zinc-blende GaP (space group F-43m), As on Ga's site, charge +2 by DFT (r2SCAN) => distance from As to P (the 4 nearest P) 2.36 Å, stretching force constant between As and P (the 4 nearest P) 5.6 eV/Å²